- PbSiGe2 (R3m), neutral vacancy on the Pb sublattice (V_Pb), calculated in a cell of 28 atoms: GGA-PBE density of states within about 0.4 eV of the Fermi level 0.293 states/eV per atom
- AgAu7 (Fm-3m), neutral vacancy on the Ag sublattice (V_Ag), calculated in a cell of 32 atoms: r²SCAN density of states within about 0.4 eV of the Fermi level 0.267 states/eV per atom
- ordered W0.25Mo0.75 (P4/mmm), (001) biaxial strain, ε∥ = +1.5%: PW91 density of states within about 0.4 eV of the Fermi level 0.610 states/eV per atom
- CSi3 (P2/m): GFN1-xTB (tight binding) density of states within about 0.4 eV of the Fermi level 0.138 states/eV per atom
- La2Al2I (P63/mmc), S replacing I (S_I), 12.5% S substitution: GGA-PBEsol density of states within about 0.4 eV of the Fermi level 0.484 states/eV per atom
- Si8C7Ge (Pm): GGA-PBEsol density of states within about 0.4 eV of the Fermi level 0.085 states/eV per atom
- nickeline (nickel monoarsenide), (11-20) face, slab thickness = 5.5 Å: GGA-PBE density of states within about 0.4 eV of the Fermi level 0.667 states/eV per atom
- PdTa2S3Se3 (Cm), neutral vacancy on the Ta sublattice (V_Ta) (next to 3 S and 4 Se), calculated in a cell of 27 atoms: PBE+D3(BJ) density of states within about 0.4 eV of the Fermi level 0.258 states/eV per atom
- WMo3N4 (P-6m2), neutral Mo vacancy (site 1 of 2), 32-atom cell: RPBE density of states within about 0.4 eV of the Fermi level 0.397 states/eV per atom
- BeTiB (P-6m2), neutral Ti vacancy, 24-atom cell: r²SCAN density of states within about 0.4 eV of the Fermi level 0.450 states/eV per atom
- WSiC2 (P3m1), B replacing C (B_C) (next to 4 Si), 1 out of 16: rev-vdW-DF2 density of states within about 0.4 eV of the Fermi level 0.286 states/eV per atom
- TiAs (P63/mmc), Hf substituting for Ti, 1 in 16: RPBE density of states within about 0.4 eV of the Fermi level 0.542 states/eV per atom
- CuAuAgSn (F-43m): r2SCAN+rVV10 density of states within about 0.4 eV of the Fermi level 0.233 states/eV per atom
- MoReS2Se2 (P1), neutral vacancy on the Se sublattice (V_Se) (site 4 of 4), calculated in a cell of 24 atoms: rev-vdW-DF2 (remark: doubtful: the cells may differ in a second way, such as a distortion that only some of them made, so their differences needn't come from the stated change) density of states within about 0.4 eV of the Fermi level 0.323 states/eV per atom
- W2AuAl5 (P4/mmm), Li replacing Au (Li_Au), 1 out of 4: GGA-PBE density of states within about 0.4 eV of the Fermi level 0.251 states/eV per atom
- rock-salt lanthanum monoantimonide (Fm-3m), neutral vacancy on the Sb sublattice (V_Sb), calculated in a cell of 32 atoms: GGA-PBE density of states within about 0.4 eV of the Fermi level 0.330 states/eV per atom
- ε-titanium dihydride, O replacing H (O_H), 25% O substitution: r²SCAN density of states within about 0.4 eV of the Fermi level 0.368 states/eV per atom
- ordered Sn0.5Ge0.25Si0.25 (P3m1), Bi replacing Sn (Bi_Sn) (next to 4 Ge), 1 out of 16: r²SCAN density of states within about 0.4 eV of the Fermi level 0.170 states/eV per atom
- Sn3CuO4 (P4mm), In replacing Cu (In_Cu), 1 out of 4: rVV10 density of states within about 0.4 eV of the Fermi level 0.186 states/eV per atom
- Ti4Nb2C3N3 (Pm): GGA-PBEsol density of states within about 0.4 eV of the Fermi level 0.335 states/eV per atom
- LiRhAl2 (I4/mmm), (001) biaxial strain, ε∥ = +2%: GGA-PBEsol density of states within about 0.4 eV of the Fermi level 0.374 states/eV per atom
- Na2Al2SiGe (P4mm): DFT-LDA density of states within about 0.4 eV of the Fermi level 0.169 states/eV per atom
- rhombohedral elemental antimony (R-3m), substitutional Pb (Pb_Sb), 12.5% Pb doping, -1% biaxial strain in the (0001) plane: GGA-PBEsol density of states within about 0.4 eV of the Fermi level 0.348 states/eV per atom
- FeCoMnNi (P4mm): GGA-PBEsol density of states within about 0.4 eV of the Fermi level 0.878 states/eV per atom, spin polarisation near the Fermi level -42.12 %, largest spin moment on one atom 3.209 μB